DFT results

[revTPSS] ordered In0.4Al0.6P0.4As0.6 [Imm2, orthorhombic] (remark: doubtful): CBM effective mass = 0.13 m_e